Calculated properties

The etch step *Cu + *F → CuF(g) (the Cu is an adatom, and takes F from the terrace) on Cu(100) with 1.0 F per nm² on its terrace (1.01 nm² cell) was studied in r²SCAN+rVV10, where its transition-state Bader charge of the reacting F atom equals -0.74 e. the gas-phase dissociative ionization e⁻ + AlCl(NEtMe) → AlCl⁺ + NEtMe + 2 e⁻ was studied in B2GP-PLYP-D3(BJ)//ωB97X-D3(BJ) (remark: not checked against measurements), where its thermodynamic energy threshold E_thr at 0 K equals 11.05 eV. Within DD-RSH-CAM, Se incorporated on the As sublattice (Se(As)) in CuAu-ordered GaAlAs2 (chemically ordered alloy) (remark: a charge may not be stable; a further charge may be stable; this method missed its lab check) is found to have a maximum stable charge state of 1 e and a lower limit of the stable charge states of -1 e. Within optB88-vdW//rev-vdW-DF2, the reaction SiCl3OC(CH3)(CHC(CH3)(O))* → acac* + SiCl3* on Ru/Si-terminated CsCl-type RuSi(110) (acac: acetylacetonate) (remark: not checked against measurements; a lower, chelated state may have been missed) is found to have a reaction energy for separately adsorbed reactants and products of -0.57 eV. Within ωB97X-D3(BJ), gaseous Ti(OEt)4⁺ (doublet, cation of: tetraethoxotitanium) is found to have a Hirshfeld atomic charge of Ti of 0.67 e, a least positive Hirshfeld charge on one ethoxo ligand of -0.02 e, a most positive Hirshfeld charge on one ethoxo ligand of 0.39 e, a Ti Hirshfeld spin population of 0.00, a lowest Hirshfeld spin population on one ethoxo ligand of 0.00 and a highest Hirshfeld spin population on one ethoxo ligand of 0.95. Within r²SCAN+rVV10, tetragonal (P42/nmc) Hf0.5Zr0.5O2 with Sc on 6.25% of the cation sites and compensating vacancies on 1.56% of the O sites (clamped to the polar phase's (111) plane at 0% biaxial strain, in its own lowest orientation, one quasi-random Hf15Zr15Sc2O63 cell) (remark: this method missed its lab check) is found to have an orientationally averaged static dielectric constant, clamped cell of 49.2, a static relative permittivity perpendicular to the film plane, strain held fixed, 4-fold axis inclined about 55° to the normal of 51.5, a lowest principal static dielectric constant at constant strain of 19.1, a median principal value of the static relative permittivity tensor, constant strain of 59.0 and a largest eigenvalue of the static dielectric tensor at fixed strain of 69.5. Within HSE06 hybrid DFT, C on O's site in hexagonal La2O3 in P-3m1 (on the 1a site with 6 La + 6 O neighbours at a mean 2.94 Å) (remark: r2SCAN misplaces the host's 4f levels; the host's gap may be too narrow) is found to have an E(+4/+2) - E_VBM of 2.60 eV, an E_CBM - E(+4/+2) of 2.67 eV, an E(-1/-2) - E_VBM of 3.62 eV and an E_CBM - E(-1/-2) of 1.65 eV. Within GGA-PBEsol, O-deficient orthorhombic Pca2_1 Hf0.5Zr0.5O2 with uncompensated vacancies on 3.12% of the O sites ((111) film, εxx = εyy = +2%, single SQS cell (Hf16Zr16O62)) (remark: not checked against measurements) is found to have an orientationally averaged static dielectric constant, clamped cell of 26.6, an out-of-plane static relative permittivity of the film, strain-clamped of 24.9, a mean electronic dielectric constant of 5.80, a static dielectric constant along the long a axis at fixed strain of 23.1, an ε22(0), electronic plus ionic, at fixed strain of 29.2 and a static dielectric constant parallel to the polarization axis c at constant strain of 27.6. gaseous CpH (name: cyclopentadiene) was studied in CCSD(T)//ωB97X-D3(BJ), where its vertical ionisation energy (VIE) equals 8.77 eV and its ionization energy (adiabatic) equals 8.54 eV. the gas-phase dissociation Ta(vinyl)Cl4 → Ta(vinyl)Cl3 + Cl was studied in ωB97M-V//ωB97X-D3(BJ) (remark: not checked against measurements), where its bond dissociation energy D_0 equals 3.68 eV. the gas-phase ion-pair formation e⁻ + NHiPr → MeCH=NH⁺ + CH3⁻ + e⁻ (parent molecule: isopropylaminyl radical) was studied in B2GP-PLYP-D3(BJ)//ωB97X-D3(BJ) (remark: not checked against measurements), where its thermodynamic energy threshold E_thr at 0 K equals 10.08 eV. Within harmonic transition-state theory on rev-vdW-DF2, PtF2* + H* → PtF* + HF* on the Si-terminated PtSi(011) surface (b < a < c) (remark: this method missed its lab check on barriers; a lower minimum lies just before the saddle; only an estimate, as no saddle converged; further bonds break past the saddle) is found to have a log10 k_fwd (s⁻¹ per site, unit coverages) at 200 °C of 3.8, a log10 k_fwd (s⁻¹ per site, unit coverages) at 300 °C of 5.4 and a log10 k_fwd (s⁻¹ per site, unit coverages) at 400 °C of 6.5. Within HSE06-D3(BJ)//r²SCAN+rVV10, the reaction Hf* + F* + HNMe2(g) → Hf(NMe2)* + HF(g) at a top Hf atom (originally bonded to 6 F) on HfF4 surface with (100) orientation (surface area of 1.52 nm² per cell) (remark: not checked against measurements) is found to have a ΔE of ligand uptake of 0.63 eV. adsorbed Al(CH3)3 on Ru(0001) with preadsorbed Al at 13.8 atoms/nm² (in-plane cell area 1.02 nm²) was studied in r²SCAN+rVV10//rev-vdW-DF2 (remark: the same calculation in rev-vdW-DF2 missed its lab check on clean surfaces; an adsorbed state may be short-lived), where its chemisorption or physisorption energy (negative if bound) equals -0.61 eV. polar orthorhombic (space group No. 29) Hf0.5Zr0.5O2 with Al on 6.25% of cation sites, compensating V_O on 1.56% and uncompensated V_O on 3.12% of O sites (fully relaxed, one Hf15Zr15Al2O61 SQS, uniform switching through the tetragonal P4_2/nmc structure) was studied in HSE06 on r²SCAN+rVV10 geometries, where its computed Eg (at the transition state) equals 1.78 eV. Magnéli phase Ti5O9 was studied in rev-vdW-DF2 (remark: its phonons are doubtful; open d shells are described poorly without a U), where its top of the phonon spectrum, neglecting LO/TO splitting equals 621 1/cm, its phonon zero-point energy equals 0.065 eV atom⁻¹ and its molar vibrational entropy at 298 K (per mole of formula units) equals 251.3 J/(mol K). As measured, Zr2Si (I4/mcm) has a formation enthalpy of -210 kJ/mol (298 K). Within rev-vdW-DF2, Zr2Si in I4/mcm is found to have a formation energy per atom of -0.78 eV atom⁻¹. the gas-phase electron-impact dissociative ionization MoCl3Br2 + e⁻ → Cl⁺ + MoCl2Br2 + 2e⁻ was studied in B2GP-PLYP-D3(BJ)//ωB97X-D3(BJ) (remark: not checked against measurements), where its thermodynamic energy threshold E_thr at 0 K equals 14.93 eV. Within r²SCAN+rVV10, a surface Mo atom (bonded to 10 Mo, and to 2 F of the adsorbate; 0.1 Å above the adsorbate-free surface's top heavy atom) beside reacted hexafluorobutadiene (split into C4F4 (on Mo) and 2 × F (on Mo)) on clean (110) surface of molybdenum (adsorbate coverage of 0.89 per nm²) (remark: other products may be lower) is found to have a Mo-Mo bond length (min) of 2.66 Å, a longest Mo–Mo bond of 3.17 Å, a shortest Mo(surface)–F(adsorbate) bond length of 2.12 Å and a longest Mo–F bond length to the adsorbate of 2.27 Å. Within detailed balance with unit sticking on rev-vdW-DF2, SiH3OH adsorbed on the W(110) surface (remark: this method missed its lab check on binding energies; some starts fell apart, so it may be short-lived) is found to have a base-10 logarithm of the desorption rate constant in s⁻¹ at 200 °C of -12.7, a base-10 logarithm of the desorption rate constant in s⁻¹ at 300 °C of -7.5 and a base-10 logarithm of the desorption rate constant in s⁻¹ at 400 °C of -3.9. Within r2SCAN meta-GGA, Mo on Ta's site in amorphous Ru50Ta50 (mean over sites) (remark: this method missed its lab check; a learned potential made the glass; only 2 sites gave a value; sites were chosen for an easy hop of the host's atom) is found to have an activation energy offset from tantalum self-diffusion by vacancy hopping (migration energy difference minus vacancy binding energy) of 0.32 eV. adsorbed HF on β-phase Mo2N(001) with a mixed Mo–N termination was studied in rev-vdW-DF2, where its ΔZPE_ads equals 0.01 eV, its Bader charge on the adsorbate (net) equals -0.18 e, its work function shift on adsorption at 1 adsorbate per 1.08 nm² equals 0.14 eV and its wavenumber of the stiffest harmonic adsorbate mode equals 2769 1/cm. intermetallic Lu2Cu2In in P4/mbm (r2SCAN-relaxed structure) was studied in HSE06 hybrid DFT, where its a-axis ρ₀λ figure of merit in the constant-mean-free-path approximation equals 17.5 ×10⁻¹⁶ Ω m², its resistivity–mean free path product for transport along c, constant-λ approximation equals 7.83 ×10⁻¹⁶ Ω m² and its ρ0λ from the directionally averaged conductivity in the constant-mean-free-path approximation equals 12.4 ×10⁻¹⁶ Ω m². An O atom (bonded to 2 In and 1 Zn; 2.39 Å from the defect) at interstitial H (charge +1; as a hydroxyl; nearest metals Ga at 2.3 Å, Zn at 2.6 Å, In at 2.6 Å, Zn at 3.1 Å and Zn at 3.4 Å) in InGaZnO4 in a low-density amorphous state at 5.24 g/cm³ was studied in HSE06 on r²SCAN geometries (remark: such values missed their lab check; a learned potential made the glass), where its oxygen-17 quadrupolar coupling C_Q equals 2.39 MHz.